## LiAg2SbSe4 (space group P-42m)
AM05 results
formation energy: -0.11 eV per atom

## NbPdNi2Si4 (space group Pm)
HSE06 hybrid DFT results
remark: doubtful: it includes the strain energy of another functional's geometry
formation energy: -0.49 eV per atom

## ZrTiAs2Se2 (space group C2/c)
DFT (PBEsol) results
formation energy: -1.05 eV per atom

## Hf2Zr2S7Se (space group P3m1)
PET-OMat-S+D3(BJ) (machine-learned potential) results
formation energy: -1.65 eV per atom

## V4FeZn (space group P4/mmm)
DFT (PBEsol) results
formation energy: -0.01 eV per atom

## Ba2Ag4InSn3 (space group P-4m2)
r²SCAN+rVV10+SOC results
formation energy: -0.42 eV per atom

## Cu2HgGeS4 (space group Ama2)
DFT (PBEsol) results
formation energy: -0.25 eV per atom

## FrKNaSb (space group P-3m1)
LAK results
remark: doubtful: it includes the strain energy of another functional's geometry
formation energy: -0.48 eV per atom

## MgZn2O3 (space group P-3m1)
DFT-LDA results
remark: doubtful: it includes the strain energy of another functional's geometry
formation energy: -2.07 eV per atom

## MgLi2SiTe4 (space group I-42m)
PET-MAD-S 1.6 (machine-learned potential) results
formation energy: -0.76 eV per atom

## MnPd2Li (space group Fm-3m)
DFT-LDA results
remark: doubtful: it includes the strain energy of another functional's geometry
formation energy: -0.22 eV per atom

## Au2AgCu2Zn2 (space group C2/m)
HSE06 hybrid DFT results
formation energy: -0.12 eV per atom